DFT results

ScGaB2N4 in Amm2, +1% uniaxial strain along [010], other dimensions held
functional: AM05
E(ε) − E(0): 1.016 meV per atom
uniaxial stress (+ tensile, − compressive): 3.949 GPa

MgZn5O6 in Cm, monoclinic, +2.4% uniaxial deformation along [001]
functional: rigid-ion Morse (force field)
E(ε) − E(0): 2.310 meV per atom
uniaxial stress (+ tensile, − compressive): 2.689 GPa

Hf2WMo2C5 in R-3m, rhombohedral, -3% (0001) biaxial strain
functional: PET-OMat-S (machine-learned potential)
E(ε) − E(0): 32.64 meV per atom
mean in-plane normal stress in the tension-positive convention: -16.06 GPa

SnSb2Te4 in R-3m, rhombohedral, -1.2% uniaxial deformation along [11-20]
functional: rev-vdW-DF2
E(ε) − E(0): 0.749 meV per atom
uniaxial stress (+ tensile, − compressive): -0.616 GPa

Se in P3121, trigonal, -1% uniaxial deformation along [0001]
functional: optB88-vdW
E(ε) − E(0): 0.463 meV per atom
uniaxial stress (+ tensile, − compressive): -0.526 GPa

ScCdInO4 in R3m, rhombohedral, -2% (11-20) biaxial strain
functional: PBE
E(ε) − E(0): 5.225 meV per atom
mean in-plane normal stress in the tension-positive convention: -2.923 GPa

Hf3ZrN4 in I4/mmm, tetragonal, (110) in-plane biaxial strain of +2.4%, no out-of-plane cell relaxation
functional: PET-OMat-S (machine-learned potential)
E(ε) − E(0): 23.07 meV per atom
mean in-plane normal stress in the tension-positive convention: 12.42 GPa

Mg4SnSiO8 in F-43m, cubic, (001) in-plane biaxial strain of +3%, no out-of-plane cell relaxation
functional: PBE
E(ε) − E(0): 17.53 meV per atom
mean in-plane normal stress in the tension-positive convention: 8.421 GPa

cubic perovskite CsCdF3 in Pm-3m, +2% biaxial strain in the (111) plane
functional: r2SCAN
E(ε) − E(0): 3.661 meV per atom
mean in-plane normal stress in the tension-positive convention: 1.813 GPa

NbTi3O8 in C2/m, monoclinic, -2.4% uniaxial deformation along [100]
functional: MACE-MPA-0 (machine-learned potential)
E(ε) − E(0): 2.312 meV per atom
uniaxial stress (+ tensile, − compressive): -2.689 GPa

HfWN2 in P-6m2, hexagonal, -0.8% uniaxial deformation along [0001]
functional: PET-MAD-S 1.6 (machine-learned potential)
E(ε) − E(0): 1.144 meV per atom
uniaxial stress (+ tensile, − compressive): -4.221 GPa

Ba2LaTaO6 in R-3, rhombohedral, +1% (0001) biaxial strain
functional: PET-OMat-S (machine-learned potential)
E(ε) − E(0): 2.177 meV per atom
mean in-plane normal stress in the tension-positive convention: 2.098 GPa

CoCu3 in Cmmm, orthorhombic, +2% uniaxial deformation along [100]
functional: SevenNet-0 (machine-learned potential)
E(ε) − E(0): 1.574 meV per atom
uniaxial stress (+ tensile, − compressive): 2.093 GPa

SnSi2O6 in C2, -1% uniaxial strain along [100]
functional: rigid-ion Morse (force field)
E(ε) − E(0): 0.208 meV per atom
uniaxial stress (+ tensile, − compressive): -0.410 GPa

InGa3Sb4 in P-43m, cubic, -2.25% (111) biaxial strain
functional: WC
remark: doubtful: it includes the strain energy of another functional's geometry
E(ε) − E(0): -3.429 meV per atom

MgTi4O8 in R-3m, rhombohedral, (0001) in-plane biaxial strain of +1.6%, no out-of-plane cell relaxation
functional: MACE-MPA-0 (machine-learned potential)
E(ε) − E(0): 6.118 meV per atom
mean in-plane normal stress in the tension-positive convention: 5.136 GPa

ZrTiO4 in Pmn21, +1.6% biaxial strain in the (010) plane, other dimensions held
functional: rigid-ion Morse (force field)
E(ε) − E(0): 8.150 meV per atom
mean in-plane normal stress in the tension-positive convention: 4.056 GPa

Ga2AlPAs2 in P3m1, trigonal, (11-20) in-plane biaxial strain of +1.5%, no out-of-plane cell relaxation
functional: MACE-MPA-0 (machine-learned potential)
E(ε) − E(0): 5.528 meV per atom
mean in-plane normal stress in the tension-positive convention: 2.521 GPa

Cd2MgSe3 in P3m1, trigonal, +4.5% uniaxial deformation along [1-100]
functional: r2SCAN
remark: doubtful: it includes the strain energy of another functional's geometry
E(ε) − E(0): 5.417 meV per atom

Fe3Ni2 in C2/m, -2.25% uniaxial strain along [001], other dimensions held
functional: PET-OMat-S (machine-learned potential)
E(ε) − E(0): 6.355 meV per atom
uniaxial stress (+ tensile, − compressive): -8.312 GPa

In2AlP3 in P3m1, +2% biaxial strain in the (11-20) plane
functional: PET-OMat-S (machine-learned potential)
E(ε) − E(0): 8.011 meV per atom
mean in-plane normal stress in the tension-positive convention: 2.586 GPa

KLaZr2O6 in I-42m, +1.2% biaxial strain in the (001) plane
functional: SevenNet-l3i5 (machine-learned potential)
E(ε) − E(0): 3.265 meV per atom
mean in-plane normal stress in the tension-positive convention: 3.006 GPa

LiBiCl4, two-dimensional (2D) nanosheet, ε_biax = +0.75% in plane
functional: PBE
E(ε) − E(0): 0.363 meV per atom
avg. in-plane σ2D (tension > 0): 0.167 N/m

MnFeCo2Ni4 in Pmm2, orthorhombic, +0.5% uniaxial deformation along [001]
functional: PET-OMat-S (machine-learned potential)
E(ε) − E(0): 0.111 meV per atom
uniaxial stress (+ tensile, − compressive): 0.640 GPa

PtPd2 in I4/mmm, tetragonal, +1% uniaxial deformation along [100]
functional: EAM (force field)
E(ε) − E(0): 0.810 meV per atom
uniaxial stress (+ tensile, − compressive): 1.748 GPa

MgGeO3 in Cm, monoclinic, +4.5% shear deformation between [010] and [100]
functional: PBE
E(ε) − E(0): 4.842 meV per atom
shear stress: 3.050 GPa

GaAl4PAs4 in R3m, rhombohedral, -1% (0001) biaxial strain
functional: GFN1-xTB (tight binding)
E(ε) − E(0): 1.929 meV per atom
mean in-plane normal stress in the tension-positive convention: -1.421 GPa

kesterite Ag2ZnSiSe4, +2% uniaxial deformation along [100]
functional: MACE-MPA-0 (machine-learned potential)
E(ε) − E(0): 1.014 meV per atom
uniaxial stress (+ tensile, − compressive): 0.666 GPa

MnO2 in P42nm, tetragonal, +1% (001) biaxial strain
functional: PET-OMat-S+D3(BJ) (machine-learned potential)
E(ε) − E(0): 2.080 meV per atom
mean in-plane normal stress in the tension-positive convention: 3.423 GPa

InGaN2 in P3m1, trigonal, under uniaxial strain of -1.5% in the [11-20] direction, other dimensions fixed
functional: PBEsol
E(ε) − E(0): 2.516 meV per atom
uniaxial stress (+ tensile, − compressive): -3.864 GPa

TiVP2 in Imm2, +1.6% biaxial strain in the (010) plane
functional: SevenNet-0 (machine-learned potential)
E(ε) − E(0): 3.950 meV per atom
mean in-plane normal stress in the tension-positive convention: 2.702 GPa

Hf4TiCN4 in R3m, rhombohedral, -1.5% (0001) biaxial strain
functional: MACE-MPA-0 (machine-learned potential)
E(ε) − E(0): 8.673 meV per atom
mean in-plane normal stress in the tension-positive convention: -8.245 GPa